ordered In₀.₂₅Ga₀.₇₅Sb (P4̄3m, No. 215), holes | r2SCAN + spin-orbit coupling (remark: The undoped crystal's own electrons and holes change the coefficient by 10 μV/K or more up to 10¹⁹ per cm³ at 300 K, up to 10¹⁹ at 600 K and up to 10¹⁹ at 900 K, and the second set's often at heavier doping and lower temperature too. Those values, of which some even have their sign reversed, hang on the gap, and on giving electrons and holes the same relaxation time. r2SCAN can close a real gap) | thermopower at 600 K for a doping level of 1e+18 cm⁻³ -36 μV K⁻¹ | thermopower at 600 K for a doping level of 1e+19 cm⁻³ 187 μV K⁻¹ | thermopower at 600 K for a doping level of 1e+20 cm⁻³ 128 μV K⁻¹
ordered BaZr₀.₁₂₅Ti₀.₈₇₅O₃ (I4mm, No. 107), electrons | HSE06 + spin-orbit coupling | thermopower at 600 K for a doping level of 1e+18 cm⁻³ -585 μV K⁻¹ | thermopower at 600 K for a doping level of 1e+19 cm⁻³ -386 μV K⁻¹ | thermopower at 600 K for a doping level of 1e+20 cm⁻³ -190 μV K⁻¹ | thermopower at 600 K for a doping level of 1e+21 cm⁻³ -51 μV K⁻¹